Computed values

SiO2 (amorphous, dried, strained and exposed Si, free OH: 1.4/nm²), O atom (in C5H9O2; bonded to C; accepting an H bond from O) of reacted tBuCOOH (split into C5H9O2 (on Si) and H (on O)), adsorption density 0.69 nm⁻² by r2SCAN ΔSCF on r2SCAN+rVV10 geometries (remark: its lab check passed, but had no case like this; one small patch, and a learned potential made the glass; the surface is metastable, as it has a lower form; other products may be lower) => O 1s core-level binding energy (CLBE, from the surface's pre-adsorption vacuum level, aligned to one measured peak) 538.03 eV, O 1s CLS relative to the substrate component -0.14 eV, O 1s BE shift from the substrate line (initial-state part only) -0.01 eV, final-state contribution to the O 1s core-level shift relative to the substrate peak -0.13 eV